With r²SCAN, we obtain for orthorhombic CoLaSi2 [#63] an unscreened plasma frequency of 2.63 eV, a root mean square (RMS) electron velocity on the Fermi surface of 3.21 ×10⁵ m/s, a ρ0λ product of 25.1 ×10⁻¹⁶ Ω m², a ħω_p,min of 1.76 eV, an ωp,max of 3.24 eV and a product of resistivity and electron mean free path along the most favourable axis of 17.9 ×10⁻¹⁶ Ω m².
With r²SCAN, we obtain for trigonal Cu2Pt3Pd [#164] an unscreened plasma frequency of 6.69 eV, a root mean square (RMS) electron velocity on the Fermi surface of 5.70 ×10⁵ m/s, a ρ0λ product of 7.32 ×10⁻¹⁶ Ω m², a ħω_p,min of 4.22 eV, an ωp,max of 7.63 eV and a product of resistivity and electron mean free path along the most favourable axis of 5.72 ×10⁻¹⁶ Ω m².
Calculations on orthorhombic VNbAs [#62] with r²SCAN yield an unscreened plasma frequency of 3.75 eV, a root mean square (RMS) electron velocity on the Fermi surface of 3.68 ×10⁵ m/s, a ρ0λ product of 13.6 ×10⁻¹⁶ Ω m², a ħω_p,min of 3.52 eV, an ωp,max of 4.15 eV and a product of resistivity and electron mean free path along the most favourable axis of 11.2 ×10⁻¹⁶ Ω m².
With r²SCAN, we obtain for hexagonal Zn3Ni2Sc3 [#189] an unscreened plasma frequency of 3.69 eV, a root mean square (RMS) electron velocity on the Fermi surface of 3.63 ×10⁵ m/s, a ρ0λ product of 15.0 ×10⁻¹⁶ Ω m², a ħω_p,min of 2.86 eV, an ωp,max of 4.95 eV and a product of resistivity and electron mean free path along the most favourable axis of 9.85 ×10⁻¹⁶ Ω m².